When Y4PtSe3 (space group Cmcm) is calculated with optB86b-vdW, the formation energy is -1.71 eV per atom.
We ran r2SCAN on Rh2InTe (space group P21/c) and found that its calculated band gap is 0.00 eV.
We ran HSE06 on CrCuSr2O3S (space group P4/nmm) and found that its calculated least direct gap is 3.00 eV.
We ran r2SCAN on the (031) facet of AuCa3 (space group Pnma) and found that its work function is 2.94 eV.
We ran HSE06 on LaCa2GeN (space group P4/mmm) and found that its calculated band gap is 0.00 eV.
We ran r2SCAN+rVV10 on Ti4HfSe10 (space group P-3m1) and found that its volume is 22.7 Å³ per atom.
We ran r2SCAN on the (101) facet of V3Sc2O8 (space group C2/m) and found that its surface energy is 1.33 J/m².
When Al2IrGd (space group Cmcm) is calculated with r2SCAN, the formation energy is -0.89 eV per atom.
When GaCo6Fe5 (space group Immm) is calculated with r2SCAN, the shear modulus is 117 GPa and the Young's modulus is 295 GPa.
When GaZr6Te2 (space group P-62m) is calculated with r2SCAN, the volume is 21.9 Å³ per atom.
We ran r2SCAN+rVV10 on rock-salt YAs (space group Fm-3m) and found that its density is 5.56 g/cm³, its energy above competing phases is -294 meV/atom, its cohesive energy is 5.53 eV/atom and its states at Fermi level is 0.08 per eV per atom. Experiment gives it a density of 5.59 g/cm³ (cubic) and a cohesive energy of 1043 kJ/mol (heats of formation).
We ran r2SCAN on the (11-23) facet of OsV3Ta2 (space group R-3m) and found that its work function is 4.26 eV.
When ScCuBa2O4 (space group P4/mmm) is calculated with r2SCAN+U+rVV10, the volume is 16.8 Å³ per atom.
We ran r2SCAN on LuTiTaO6 (space group P21/c) and found that its density is 8.03 g/cm³, its energy above competing phases is -3 meV/atom and its cohesive energy is 7.24 eV/atom.
We ran r2SCAN+rVV10 on Ba3O (space group Cmme) and found that its volume is 54.1 Å³ per atom.
When Zn2Si2As3P (space group C2) is calculated with r2SCAN+D4, the density is 4.47 g/cm³ and the energy above competing phases is 4 meV/atom.